Calculated properties

| compound | space group | case | functional | remark | result |
|---|---|---|---|---|---|
| SiOCN glass (H atomic fraction 11%, model stoichiometry Si₄₀O₄₀N₁₈C₁₀H₁₄) | - | one NO molecule | PBE0-D3(BJ) on r2SCAN+rVV10 geometries | not checked against measurements; the glass is a bond-switching model; the search can miss sites where the gas takes an electron or reacts | incorporation energy at the lowest-energy site (relative to the isolated gas species, negative if bound, median of 5 supercells) -0.31 eV |
| organosilicate glass (SiCOH) with two methyl groups to three Si (modelled as Si27C18O45H54) | - | reaction Si-CH3 + CH3OH → Si-OCH3 + CH4 of one molecule with one Si-CH3 bond, at one 1.83 Å bond picked for a low transition state, with the attacked Si bonded to 3 O and 1 C, and the leaving C to 3 H and 1 Si at angles of 111°, 111° and 111° to the bond | r2SCAN on r2SCAN+rVV10 geometries | not checked against measurements; the glass is a bond-switching model | energy of the molecular precursor state relative to the gas-phase molecule plus the empty glass -0.25 eV |
| polar orthorhombic (Pca21) ZrO2 with Ba on 3.12% of the cation sites and compensating vacancies on 1.56% of the O sites | - | (001) film at +1% biaxial strain, one quasi-random Zr31BaO63 cell | r2SCAN+rVV10 | - | Ba effective coordination number 7.0; mean interatomic distance from Ba to its bonded neighbors 2.609 Å; Zr effective coordination number 6.6; mean interatomic distance from Zr to its bonded neighbors 2.149 Å; O effective coordination number 3.3; mean interatomic distance from O to its bonded neighbors 2.150 Å |
| L21 Pd₂ScAl | - | - | r2SCAN + Boltzmann transport with electron-phonon scattering | this method missed its lab check on Hall coefficients for a constant mean free path; the lattice has imaginary phonons at 295 K in one or more functionals | low-field Hall coefficient R_0 at T = 295 K 1.76 ×10⁻¹⁰ m³/C; μ_Hall (T = 295 K, e-ph scattering only) 8.4 cm²/(V s) |
| IGZO (InGaZnO₄) | P2/m | point defect Va_In, Ga and Zn ordered in rows, charge -1, spin 1, on the In site with 6 O at a mean 2.19 Å, about C2h symmetry, nucleus: O with 1 Zn at 2.02 Å and 2 In at 2.23 Å, with the most spin, mean of 2 alike | r2SCAN on HSE06 geometries | this charge is never the stable one | ¹⁷O C_Q -12.4 MHz; Voronoi atomic spin population ρ 0.805 electrons |
| rock salt magnesium oxide | - | point defect Agᵢ, lowest-energy structure on the migration pathway | GGA-PBEsol | a rival form or path lies close; not checked against measurements | lowest principal value of the defect elastic dipole, q = +1, Fermi energy at the valence-band maximum (expansion positive) 22.0 eV; intermediate principal value of the force dipole tensor (elastic dipole, positive for dilation of the crystal) in the +1 charge state, E_F at the valence band top 35.7 eV; P_1 in the +1 charge state for E_F = E_v (elastic dipole principal values ordered P_1 ≥ P_2 ≥ P_3, positive for dilatation of the crystal) 37.3 eV |
| monoclinic hafnium oxide | P2₁/c | Ti_Hf–Hᵢ complex, most favourable atomic arrangement for each defect charge | DD-r2SCAN | the supercell may bias an open shell's anisotropy; not checked against measurements | P_min (q = 0), lowest principal value of the elastic dipole tensor P_ij (P > 0 for expansion) -5.1 eV; middle principal value of the elastic dipole tensor P_ij at q = 0 (positive = expands the crystal) -4.4 eV; elastic dipole tensor, max. principal value (q = 0, > 0 for expansion) 0.6 eV |
| a Ga dangling bond (backed by three As) near the interface of HfO2 on GaAs(110) | - | 1.0 Å into the GaAs from interface 2, the lower (110) face of GaAs against HfO2, total charge +1, reaction: Ga-H + H on an anion → bare Ga + H2 | r2SCAN + transition-state theory with a kT/h prefactor | one path at one site in one model; not checked against measurements | log10(k_reverse [s⁻¹]) at 125 °C, incl. ZPE 6.5; log10(k_reverse [s⁻¹]) at 400 °C, incl. ZPE 9.3 |
| dissociation step *CH₃N(C)CH₃ → *N(CH₃)₂ + *C on the (110) facet of RhAl terminated by both Al and Rh | - | - | rev-vdW-DF2 | this method missed its lab check | forward barrier E_a,fwd, referenced to the adsorbed reactant 1.86 eV |
| 4H-silicon carbide | - | point defect Agᵢ, net magnetization 0 μB (q = +1), 1 μB (q = 0) | DD-r2SCAN + one-dimensional multiphonon theory with HSE06 coupling | one charge is never the lowest (negative U); one vibration describes it poorly; from an extrapolated curve; other routes probably dominate; such values missed their lab check badly, and real capture can be far faster | direct multiphonon electron capture cross-section at room temperature, charge state +1 2.2e-15 cm² |
| gaseous SiFBrI2⁻ | - | doublet, anion of: bromofluorodiiodosilane | ωB97X-D3(BJ) | - | Hirshfeld charge of the silicon atom 0.15 e; Hirshfeld charge of the fluorine atom -0.23 e; Hirshfeld charge of the bromine atom -0.23 e; q_Hirshfeld per I atom -0.34 e; unpaired spin population on silicon from Hirshfeld analysis 0.38; unpaired spin population on fluorine from Hirshfeld analysis 0.01 |
| gaseous BrF4⁺ | - | singlet, cation of: bromine tetrafluoride | ωB97X-D3(BJ) | - | Hirshfeld charge of the bromine atom 1.05 e; minimum Hirshfeld charge on a single F atom -0.07 e; maximum F partial atomic charge (Hirshfeld) 0.04 e |